Computed values

| Compound | System | Theory | Remark | Result |
|---|---|---|---|---|
| CH3C adsorbate layer on the Si termination of C49-TiSi2(021) (axis convention a < c < b) | 1.36 nm² cell | optB88-vdW//rev-vdW-DF2 | not checked against measurements | E_f per adsorbate at 0.7 nm⁻² (average, referenced to CH4(g) and H2(g)) 1.41 eV; E_f per adsorbate at 3.7 nm⁻² (average, referenced to CH4(g) and H2(g)) 1.39 eV; E_f per adsorbate at 5.2 nm⁻² (average, referenced to CH4(g) and H2(g)) 1.62 eV; E_f per adsorbate at 7.4 nm⁻² (average, referenced to CH4(g) and H2(g)) 1.87 eV; E_f per adsorbate at 8.1 nm⁻² (average, referenced to CH4(g) and H2(g)) 2.09 eV |
| free-standing Hf0.5Zr0.5O2 slab (parent phase: antipolar orthorhombic Pbca, orientation: (100), cation layers: 6) | indexed on a 10.0 × 5.2 × 5.1 Å cell, Hf and Zr in alternate planes, 2×1 cell, bare | r2SCAN+rVV10 | not checked against measurements | longitudinal surface stress along the 10.13 Å edge of the surface cell (negative if compressive) -1.36 N/m; surface stress ⊥ 10.13 Å cell edge (+ tensile, − compressive) 0.36 N/m; absolute shear surface stress along the 10.13 Å lattice vector 0.00 N/m |
| polar Pca2₁ phase of Hf0.5Zr0.5O2 with 12.5 cat.% Yb and compensating vacancies on 3.12% of O sites | stress-free, one quasi-random Hf14Zr14Yb4O62 cell, uniform polarization reversal with oxygen crossing the cation planes, through Pbcm | HSE06 on r2SCAN+rVV10 geometries | 4f levels left out | calculated band gap (at the transition state) 4.8 eV |
| pristine W(110) | reaction Mo(MeCp)(CO)2(NO) → O* + C8H7MoNO2* (Mo(MeCp)(CO)2(NO) = dicarbonyl(methylcyclopentadienyl)(nitrosyl)molybdenum) at a full inhibitor layer of butanethiol (bound by BuSH → C4H9* + S* + ½ H2; 2.7 per nm²), 1.48 nm² cell, gas at 10 Pa | transition-state theory on r2SCAN+rVV10 | not checked against measurements; from a constrained structure, not a true saddle; its electronic state is in doubt; the inhibitors move aside, over an unknown barrier; the top may be a constrained point on the way into the layer; with estimated vibrations | activation energy of the reaction from the adsorbed state, from the local Arrhenius slope at 250 °C 1.06 eV; log10 of the frequency factor for reaction of the adsorbed molecule in s⁻¹ at 250 °C 12.1; log10 of the surface reaction rate constant relative to the adsorbed state, k in s⁻¹, T = 250 °C 1.8; common logarithm of the rate coefficient for the reverse process (per second) at 250 °C -33.1; log10 of the reactive sticking probability at 250 °C -9.5 |
| a-SiO2 with an OH site density of 4.1 sites/nm² | tricarbonyl(2,3-dimethylbutadiene)ruthenium adsorbed on a full inhibitor layer of acetic acid (bound by AcOH + OH* → C2H3O2* + H2O; 3.4 per nm²), less one molecule per cell,, 1.45 nm² cell | ωB97M-V//r2SCAN+rVV10 | not checked against measurements; one patch of a glass that a learned potential made; the slab has a lower form | energy change on adsorption of the intact molecule (negative if bound) -0.78 eV |
| an O vacancy near the interface of SiO2 on the polar faces of GaN | 2.5 Å into the amorphous SiO2 from interface 1, the Ga face, (0001), of GaN against SiO2, at a site bonded to 2 Si | HSE06 | one site in one model | total spin magnetisation in charge state +1 1 Bohr magnetons; shortest Si···Si separation across the vacancy, charge state +1 2.82 angstrom; maximum on-site spin moment from Hirshfeld partitioning, on Si, charge state +1 0.33 Bohr magnetons |
| GaN | As_N, neutral, 1e20 defects/cm³, averaged over directions | r2SCAN + T-matrix and Boltzmann transport | this method missed its lab check | lattice thermal conductivity κL at 300 K in the mass-only approximation for defect scattering 170 W m-1 K-1; κL (300 K, defect IFC perturbation only) 157 W m-1 K-1 |
| the gas-phase dissociative ionization e⁻ + HfCp2Me2 → HfCp2Me + CH3⁺ + 2 e⁻ | - | PBE0-D3(BJ)//ωB97X-D3(BJ) | not checked against measurements | Eth (thermochemical, 0 K) 12.79 eV |
| a free-standing (100) film of 8 cation layers cut from polar orthorhombic (Pca21) ZrO2 | polar axis c, bare | one-shot HSE06 on r2SCAN+rVV10 orbitals and geometries | not checked against measurements; the k-mesh can miss a band edge | ionisation potential averaged over the two faces 8.34 eV; χ (mean of both faces) 3.12 eV; calculated band gap (counting any surface states) 5.2 eV |
| a-InGaZnO (In:Ga:Zn = 4:1:1) | O atom (bonded to 4 In; 3.11 Å from the defect) at interstitial H (charge -1; as a hydroxyl; nearest metals Ga at 2.4 Å, In at 2.6 Å, In at 2.7 Å, In at 2.8 Å and In at 3.2 Å) | r²SCAN | not checked against measurements; a learned potential made the glass; metals trap two of the electrons, and in HSE06 such forms are almost never as stable as charge +1; includes a lasting rearrangement of the glass; without the cell's charged background, about 0.2 eV higher per unit of positive charge; with the core hole its sign may differ | initial-state O 1s binding energy relative to the average for oxygen in the defect-free film -0.32 eV; ΔEB(O 1s, initial state) with respect to the same site in the defect-free cell -0.06 eV |
| gas-phase reaction NiMe2(cod) → NiMe2 + cod | cod: 1,5-cyclooctadiene | a collision-limit estimate on ωB97M-V//PBE0-D3(BJ) | not checked against measurements; unsure, as CCSD(T) disagrees; a ground state's spin is unsure | upper limit of log10 k∞ (k∞ in s⁻¹) at 200 °C 5.8; upper limit of log10 k∞ (k∞ in s⁻¹) at 300 °C 8.4; upper limit of log10 k∞ (k∞ in s⁻¹) at 400 °C 10.2 |
| Cu(dmap)2 adsorbed on Al-terminated θ-CuAl2(001) precovered with 3.8 CH3 per nm² | 1.83 nm² cell, dmap: 1-dimethylamino-2-propoxide | RPBE//rev-vdW-DF2 | the same calculation in rev-vdW-DF2 missed its lab check on clean surfaces; the surface itself rearranges; the layer rearranges into a higher form than its reference, and a lower one may exist; the search may have missed a lower arrangement of the layer; it binds differently on the clean surface | shift in adsorption energy vs. the clean surface (positive if weaker) 1.20 eV |